crystal & symmetry & case & method & remark & result \\
\hline
Pt$_{2}$PdAu$_{9}$ & P4/mmm & $\mathrm{Vac_{Pt}}^{0}$, 24-atom cell, from the pure elements & DFT-PBEsol & - & E$_{f}$ 0.36 eV \\
Ge$_{2}$Si$_{5}$C & Cm & - & hybrid DFT (HSE06) & doubtful & calculated band-gap energy 0.21 eV \\
Li2MgRuO4 & P2/m & neutral Mg-on-Li antisite (site 1 of 2), 32-atom cell, from the pure elements & hybrid DFT (HSE06) & doubtful: it includes the strain energy of another functional's geometry & E$_{f}$ -0.89 eV \\
Na$_{2}$CoS$_{2}$ & Ibam & - & SCAN+rVV10 & - & density of states N(E) averaged over approximately E$_{F}$ ± 0.4 eV 0.185 states/eV per atom; spin polarization around the Fermi energy -40.57 %; highest spin moment of any atom 2.349 μB \\
Rh$_{2}$Ni$_{2}$AsP & P4mm & $\mathrm{Sb_{As}}$, 1 in 4 & DFT (r2SCAN) & - & energy of substitution 0.74 eV \\
MgHgSe$_{2}$ & P1 & $\mathrm{Vac_{Se}}^{0}$ (site 2 of 4), 32-atom cell & optB88-vdW & - & calculated maximum bandgap in the neighbourhood of the Fermi energy 1.092 eV; calculated highest occupied to lowest unoccupied eigenvalue gap 1.092 eV \\
K$_{2}$NbRuO$_{6}$ & Fm-3m & $\mathrm{N_{O}}$, 1 in 24 & SG4 & - & density of states N(E) averaged over approximately E$_{F}$ ± 0.4 eV 0.428 states/eV per atom \\
Ru$_{2}$PtAl$_{3}$ & Cmmm & $\mathrm{Cd_{Al}}$ (14-fold site), 1 in 12 & DFT-PBEsol & - & density of states N(E) averaged over approximately E$_{F}$ ± 0.4 eV 0.475 states/eV per atom \\
Sr$_{2}$AlO$_{4}$ & I4/mmm & (0 0 1) surface plane, 18.7 Å film & hybrid DFT (HSE06) & - & calculated band-gap energy 0.00 eV \\
Mn3WFe2B4 & Amm2 & - & PBEsol+SOC & - & density of states N(E) averaged over approximately E$_{F}$ ± 0.4 eV 0.696 states/eV per atom; highest spin moment of any atom 2.121 μB; max. abs. orbital moment on a single atom 0.047 μB; energy of mixing ΔE$_{mix}$ (reference states: Mn$_{2}$FeB$_{2}$ and W$_{2}$FeB$_{2}$, both in space group P4/mbm) 5.366 meV atom⁻¹ \\
Ta$_{2}$GaC MAX phase & P6$_{3}$/mmc & $\mathrm{Ag_{Ta}}$, 1 in 16 & HSEsol & - & density of states N(E) averaged over approximately E$_{F}$ ± 0.4 eV 0.269 states/eV per atom \\
Ta$_{3}$V$_{3}$SiGe$_{2}$ & P-62m & - & DFT-PBEsol & - & density of states N(E) averaged over approximately E$_{F}$ ± 0.4 eV 0.876 states/eV per atom; spin polarization around the Fermi energy -6.27 %; modulus of rigidity (Hill average) 89.89 GPa; VRH-averaged elastic modulus E 234.9 GPa; single-crystal elastic constant C11 318.5 GPa; single-crystal elastic constant C12 144.2 GPa \\